| formula | space group | case | theory | substitution energy [eV] |
|---|---|---|---|---|
| tetragonal scheelite bismuth orthovanadate | I41/a | chromium-on-vanadium substitution, 1 in 4 | r2SCAN | 2.62 |